DFT results

formula & space group & method & volume per atom [Å³/atom] \\
\hline
Nb1 O6 V2 & P2$_{1}$/c & r²SCAN+U & 10.6 \\
BaNi2TiO6 & Cm & r²SCAN+U & 11.6 \\